Calculated properties

6-atom aluminum cluster supported on bare β-Mo<sub>2</sub>N(001), lowest flat-lying form by PBEsol → minimum intra-cluster Al-Al bond length 2.91 Å, nearest-neighbor distance to a surface N atom 1.94 Å, cluster net charge from Bader analysis 3.63 e, cluster net spin magnetic moment from Hirshfeld analysis 0.0 μ_B, adhesion energy relative to the free cluster frozen in its supported geometry (positive = bound) 16.49 eV
a 6-atom Al cluster on bare Ge(100), with buckled dimers (p(2×2)), lowest flat-lying form by r²SCAN+rVV10 (remark: may include a change of the surface itself; the flat form isn't level) → minimum intra-cluster Al-Al bond length 2.51 Å, nearest-neighbor distance to a surface Ge atom 2.42 Å, cluster net charge from Bader analysis 4.40 e, cluster net spin magnetic moment from Hirshfeld analysis 0.0 μ_B, adhesion energy relative to the free cluster frozen in its supported geometry (positive = bound) 11.64 eV
Al_5 on clean tetragonal W<sub>2</sub>N(001) (β-Mo<sub>2</sub>N structure), lowest heaped or upright form by PBEsol (remark: the surface is metastable, as it has a lower form) → minimum intra-cluster Al-Al bond length 2.55 Å, nearest-neighbor distance to a surface N atom 1.98 Å, cluster net charge from Bader analysis 2.74 e, cluster net spin magnetic moment from Hirshfeld analysis 0.0 μ_B, adhesion energy relative to the free cluster frozen in its supported geometry (positive = bound) 13.11 eV
a 4-atom Al cluster on bare ZrN(100), lowest heaped or upright form by r²SCAN+rVV10 → minimum intra-cluster Al-Al bond length 2.63 Å, nearest-neighbor distance to a surface N atom 2.00 Å, cluster net charge from Bader analysis 0.25 e, cluster net spin magnetic moment from Hirshfeld analysis 0.0 μ_B, adhesion energy relative to the free cluster frozen in its supported geometry (positive = bound) 8.15 eV
cluster of 4 Al atoms on graphene, lowest flat-lying form by r²SCAN+rVV10 → minimum intra-cluster Al-Al bond length 2.54 Å, nearest-neighbor distance to a surface C atom 3.71 Å, cluster net charge from Bader analysis 0.08 e, cluster net spin magnetic moment from Hirshfeld analysis 2.0 μ_B, adhesion energy relative to the free cluster frozen in its supported geometry (positive = bound) 0.47 eV
Al_6/m-HfO<sub>2</sub>(-111) (clean surface), lowest heaped or upright form by r²SCAN+rVV10 → minimum intra-cluster Al-Al bond length 2.48 Å, nearest-neighbor distance to a surface O atom 1.78 Å, cluster net spin magnetic moment from Hirshfeld analysis 0.0 μ_B, adhesion energy relative to the free cluster frozen in its supported geometry (positive = bound) 6.99 eV
Al ad-cluster of 3 atoms on W(110), lowest flat-lying form by r²SCAN+rVV10 → minimum intra-cluster Al-Al bond length 2.65 Å, nearest-neighbor distance to a surface W atom 2.60 Å, cluster net charge from Bader analysis 2.06 e, cluster net spin magnetic moment from Hirshfeld analysis 0.0 μ_B, adhesion energy relative to the free cluster frozen in its supported geometry (positive = bound) 9.66 eV
Al ad-cluster of 5 atoms on Mo(110), lowest flat-lying form by r²SCAN+rVV10 → minimum intra-cluster Al-Al bond length 2.65 Å, nearest-neighbor distance to a surface Mo atom 2.60 Å, cluster net charge from Bader analysis 1.97 e, cluster net spin magnetic moment from Hirshfeld analysis 0.0 μ_B, adhesion energy relative to the free cluster frozen in its supported geometry (positive = bound) 13.89 eV
Al_6 cluster on the clean TiN(100) surface, lowest flat-lying form by r²SCAN+rVV10 → minimum intra-cluster Al-Al bond length 2.85 Å, nearest-neighbor distance to a surface N atom 1.95 Å, cluster net charge from Bader analysis 2.42 e, cluster net spin magnetic moment from Hirshfeld analysis 0.0 μ_B, adhesion energy relative to the free cluster frozen in its supported geometry (positive = bound) 10.61 eV